Computed values

formula; space group; method; electronic dielectric constant used for the polaron calculation
La2SrSe4; #122; perturbation theory for the dielectric response (r2SCAN); 7.43
Ag3AsS4; #31; perturbation theory for the dielectric response (r2SCAN); 7.56
CdMgTeSe; #160; perturbation theory for the dielectric response (r2SCAN); 5.75
1T-PtS2; P-3m1; perturbation theory for the dielectric response (r2SCAN); 14.92
In5CsS8; #12; perturbation theory for the dielectric response (r2SCAN); 6.37